First-principles data

Within r2SCAN, of the electrons alone, at long wavelengths, PbGeBr2Cl2 [Pm, no. 6] is found to have a refr. index of 2.042 and an optical anisotropy Δn of 0.327.

KMgAs [P4/nmm, no. 129] was studied in r2SCAN, of the electrons alone, where its refr. index equals 2.424 and its optical anisotropy Δn equals 0.269.